DFT results

PtGe$_{2}$O$_{6}$ [P-31m, trigonal] / HSE06 / calculated minimum direct energy gap: 2.74 eV
In$_{2}$ThO$_{4}$ [P4/mmm, tetragonal], temperature: 300, mass of: Th, mass: 115.0 / Boltzmann equation in r²SCAN, with Th's mass set to 115 / relative coherence contribution to the lattice thermal conductivity at 300 K (BTE, r2SCAN, one element's mass changed): 2.51 % / r2SCAN BTE 4ph share of heat-carrying phonon scattering at T = 300 K with mass substitution on one element: 4.3 % / κ-weighted median phonon MFP at 300 K with mass substitution on one element (Boltzmann transport, r2SCAN meta-GGA): 104.9 nm / BTE-calculated LTC along the a axis at 300 K using r2SCAN with one element assigned a different mass: 13.32 W/m-K / b-axis lattice thermal conductivity at 300 K (BTE, r2SCAN) with the atomic mass of one element changed: 13.32 W/m-K / κ$_{L}$ along c at 300 K (r2SCAN BTE, mass of one atomic species changed): 9.32 W/m-K
Zn$_{3}$NF$_{3}$ [Pm-3m, cubic] / r²SCAN / formation enthalpy: -1.7 eV/atom
Fe2Pd [Immm], (001) surface / r²SCAN / surface energy per unit area: 2.0 J/m²